crystal, symmetry, system, functional, remark, result
amorphous Al₂O₃ with a surface fluorine density of 7.2 nm⁻², -, "Cl atom (in Cl2HSi; bonded to Si; one of 2 alike) of reacted SiHCl3 (split into Cl2HSi (on O) and Cl (on Al)), 0.90 nm⁻² coverage", PBEsol ΔSCF on r2SCAN+rVV10 geometries, "its lab check passed, but had no case like this; one small patch, and a learned potential made the glass; the surface is metastable, as it has a lower form; other products may be lower", BE(Cl 2p3/2) relative to E_vac of the surface prior to adsorption (single-line experimental calibration) 206.08 eV
"amorphous mixed oxide of indium, gallium and zinc in the atomic proportions 3:2:1", -, "O atom (bonded to 4 In; to 3 In without the defect; 3.97 Å from the defect) at interstitial H (charge -1; as H on metal; nearest metals Ga at 1.5 Å, In at 2.3 Å, Ga at 3.4 Å, Ga at 3.7 Å and Zn at 3.8 Å)", r²SCAN, "not checked against measurements; a learned potential made the glass; usually not the lowest form at this charge; includes a lasting rearrangement of the glass; without the cell's charged background, about 0.2 eV higher per unit of positive charge; with the core hole its sign may differ", "O 1s binding energy shift without final-state effects, relative to the O average in the defect-free film 0.05 eV; initial-state O 1s core-level binding energy shift relative to the same atom in the defect-free structure 0.09 eV"
hexagonal La₂O₃, P-3m1, "defect pair of an interstitial H atom and La-site Al, charge +1, C1 but nearly Cs symmetry, local vibrational mode: the 7th highest of 7, shared by the defect's Al and H", r²SCAN, -, harmonic isotopic shift on replacing ¹⁶O with ¹⁸O at a site 1.80 Å from the defect's Al -11.3 cm⁻¹
the reaction HCOOH* → CHOH* + O* on Ru(10-15) precovered with 5.9 C2H5 per nm², -, 1.35 nm² cell, RPBE//rev-vdW-DF2, "the layer has a lower arrangement that the search missed; the layer rearranges into a higher form than its reference, and a lower one may exist; the search may have missed a lower arrangement of the layer", "E_TS − E(gas-phase reactant) 2.08 eV; change in apparent activation energy relative to the clean surface, both measured from the gas phase 1.74 eV"
amorphous SiO₂ surface with a coverage of 4.1 OH/nm², -, "etch step (*O)2SiF2 + HF(g) + MeOH(g) → (*O)SiF3 + *OH + CH3OH(g) (HF breaking the Si-O back bond, with MeOH as the proton's relay; once the site has reacted with 1 HF), central Si with r(Si–F) = 1.57, 1.58 Å and r(Si–O) = 1.60, 1.61 Å before reaction, scissile bond 1.61 Å, A_cell = 1.45 nm²", HSE06-D3(BJ)//r2SCAN+rVV10, "r2SCAN+rVV10 missed its lab check on barriers; a higher saddle may lie on the way; one patch of a glass that a learned potential made; one site of one small amorphous model; the surface is metastable, as it has a lower form", activation energy of the reverse reaction starting from the adsorbed products 0.25 eV
"amorphous mixed oxide of indium, gallium and zinc in the atomic proportions 2:1:2", -, "O atom (bonded to 3 In and 1 Ga; 3.51 Å from the defect) at an O vacancy holding one H (charge +1; as H on metal; the missing O was bonded to 1 In, 1 Ga and 1 Zn; nearest metals Ga at 1.7 Å, In at 2.3 Å, Zn at 2.4 Å, In at 3.3 Å and Zn at 3.3 Å)", LAK on r2SCAN geometries, such values missed their lab check; a learned potential made the glass, oxygen-17 quadrupolar coupling C_Q 2.56 MHz
amorphous indium-gallium oxide (1:5 In:Ga), -, "O atom (bonded to 1 In and 3 Ga; to 1 In and 2 Ga without the defect; 2.97 Å from the defect) at interstitial H (charge -1; as a hydroxyl; nearest metals Ga at 2.3 Å, Ga at 2.5 Å, Ga at 2.6 Å, Ga at 2.7 Å and Ga at 2.9 Å)", HSE06 on r2SCAN geometries, "such values missed their lab check; a learned potential made the glass; metals trap two of the electrons, and in HSE06 such forms are almost never as stable as charge +1; includes a lasting rearrangement of the glass", oxygen-17 quadrupolar coupling C_Q 3.96 MHz
pristine W(110), -, "band of the C-H stretch of CH3 bonded to N (the lower in wavenumber of 2 such; 2 modes per cell) at the reacting site after the step SiMe3(NMe2) → SiMe3* + NMe2*, supercell cross-section 1.1 nm²", PBEsol, such values missed their lab check in r2SCAN+rVV10; the product may have lower forms, intensity-weighted average harmonic wavenumber 2745 cm⁻¹
"Bi at the Mo/TiN coincidence phase boundary, (110) plane of Mo against the Ti-terminated (111) plane of TiN", -, "one impurity atom per 0.98 nm², near-coincidence match of 14:13 surface cells, in-plane rotation 0.8°, misfit accommodated by straining TiN 0.2% and -2.7%", PBEsol, "not checked against measurements; an idealized interface, with no sites tried inside the TiN", "ΔE_seg for the most stable segregation site, bulk Mo substitutional reference (negative = attractive) -1.19 eV"
amorphous In-Ga-Zn oxide (In:Ga:Zn = 2:1:1), -, "O atom (bonded to 3 In and 1 Ga; 3.32 Å from the defect) at an O vacancy holding one H (charge -1; as H on metal; the missing O was bonded to 1 In, 1 Ga and 1 Zn; nearest metals Ga at 1.5 Å, In at 1.9 Å, Zn at 2.4 Å, Ga at 3.4 Å and Ga at 3.6 Å)", HSE06 on r2SCAN geometries, "such values missed their lab check; a learned potential made the glass; it may ionize in a larger cell; metals trap two of the electrons, and in HSE06 such forms are almost never as stable as charge +1", oxygen-17 quadrupolar coupling C_Q -2.42 MHz
slab of Si(111) whose top-layer atoms are each capped with one F, -, "etch step (*Si)SiF3 + Cl2(g) → *SiCl + SiClF3(g) (Cl2 breaking the last Si-Si back bond; once the site has reacted with 2 F2), supercell cross-section 1.15 nm²", r2SCAN+rVV10, "an adsorbed atom starts beneath the surface; its k-points omit Γ, so the gap may be too wide; may include the relief of strain in an etched pit", "E_HOMO of the reacted slab (E_vac = 0, any gas product removed) -6.87 eV; position of the slab's lowest empty electronic level after the step and loss of any gaseous product (vacuum level set to zero) -5.37 eV"
"amorphous mixed oxide of indium, gallium and zinc in the atomic proportions 1:4:1", -, "O atom (bonded to 3 In; 3.31 Å from the defect) at an O vacancy holding one H (charge -1; as H on metal; the missing O was bonded to 3 Ga; nearest metals Ga at 1.5 Å, Ga at 2.1 Å, Ga at 2.4 Å, Ga at 3.7 Å and Ga at 3.8 Å)", r²SCAN, "not checked against measurements; a learned potential made the glass; metals trap two of the electrons, and in HSE06 such forms are almost never as stable as charge +1; without the cell's charged background, about 0.2 eV higher per unit of positive charge; with the core hole its sign may differ", "O 1s binding energy shift without final-state effects, relative to the O average in the defect-free film -0.73 eV; initial-state O 1s core-level binding energy shift relative to the same atom in the defect-free structure 0.06 eV"